Within r²SCAN+U, F₅PdV in P4₂/mnm is found to have a ρ of 4.49 g/cm³ and an energy relative to the most stable decomposition products of 65 meV atom⁻¹.

Co2GaB in Amm2 was studied in r2SCAN, where its ρ equals 8.31 g/cm³, its energy relative to the most stable decomposition products equals 111 meV atom⁻¹, its cohesion energy equals 4.75 eV atom⁻¹ and its electronic DOS g(E_F) equals 0.43 per eV per atom.

PbSe2 in Pa-3 was studied in r²SCAN+rVV10, where its ρ equals 6.56 g/cm³, its energy relative to the most stable decomposition products equals 67 meV atom⁻¹ and its cohesion energy equals 3.21 eV atom⁻¹.

Within r2SCAN, Ti3NbGe2 in P-62m is found to have a ρ of 6.47 g/cm³, an energy relative to the most stable decomposition products of -4 meV atom⁻¹, a cohesion energy of 5.37 eV atom⁻¹ and an electronic DOS g(E_F) of 0.34 per eV per atom.

Co₂Th in Cmmm was studied in r2SCAN, where its ρ equals 10.42 g/cm³, its cohesion energy equals 5.21 eV atom⁻¹ and its electronic DOS g(E_F) equals 0.735 per eV per atom.

Within r²SCAN+rVV10, Cu₅Se₃ in P4₂2₁2 is found to have a ρ of 6.93 g/cm³, an energy relative to the most stable decomposition products of 31 meV atom⁻¹, a cohesion energy of 3.74 eV atom⁻¹ and an electronic DOS g(E_F) of 0.60 per eV per atom.

Within r²SCAN+rVV10, GeHf₂O₅ in Pnma (spin-paired calculation) is found to have a ρ of 8.40 g/cm³ and a cohesion energy of 7.08 eV atom⁻¹.

Within r²SCAN+U, CsFe₂KO₉PV in C2/m is found to have a ρ of 3.63 g/cm³.

Within r²SCAN+rVV10, marcasite CoS₂ is found to have a ρ of 4.79 g/cm³, an energy relative to the most stable decomposition products of 7 meV atom⁻¹, a cohesion energy of 4.21 eV atom⁻¹ and an electronic DOS g(E_F) of 0.33 per eV per atom. When CoS2 (cattierite, Pa-3) is measured, the density is 4.82 g/cm³ (298 K, X-ray cell volume).

Within r2SCAN, BiO₄V in R3m is found to have a ρ of 5.81 g/cm³ and a cohesion energy of 5.04 eV atom⁻¹. Experiment gives BiO4V (pucherite, Pbcn) a density of 6.63 g/cm³ (calculated from unit cell, X-ray).

Within r2SCAN, CuO₆Ta₂ in P2₁/c is found to have a ρ of 8.43 g/cm³, an energy relative to the most stable decomposition products of 27 meV atom⁻¹ and a cohesion energy of 6.64 eV atom⁻¹.

Within r²SCAN+rVV10, Ga₂HfS₆Zn in P3̄m1 is found to have a ρ of 4.59 g/cm³, an energy relative to the most stable decomposition products of 58 meV atom⁻¹ and a cohesion energy of 4.40 eV atom⁻¹.

Sc4Si3 in C2/c was studied in r2SCAN, where its ρ equals 3.28 g/cm³, its energy relative to the most stable decomposition products equals 34 meV atom⁻¹, its cohesion energy equals 5.10 eV atom⁻¹ and its electronic DOS g(E_F) equals 0.80 per eV per atom.

AlNi₄PSe₄ in P3m1 was studied in r²SCAN+rVV10, where its ρ equals 5.68 g/cm³ and its cohesion energy equals 4.32 eV atom⁻¹.

AlNiSb in F4̄3m was studied in r2SCAN, where its ρ equals 6.66 g/cm³, its energy relative to the most stable decomposition products equals 92 meV atom⁻¹, its cohesion energy equals 3.95 eV atom⁻¹ and its electronic DOS g(E_F) equals 0.26 per eV per atom.

B₂O₅Si in P2₁ was studied in r²SCAN+rVV10, where its ρ equals 2.37 g/cm³, its energy relative to the most stable decomposition products equals 85 meV atom⁻¹ and its cohesion energy equals 6.63 eV atom⁻¹.